Calculated properties

rev-vdW-DF2 predicts that CH3CH2CH2 adsorbed on Cu(111) has a minimum bond length from adsorbed-species carbon to surface copper of 2.10 Å and an intra-adsorbate C–C bond length of 1.53 Å.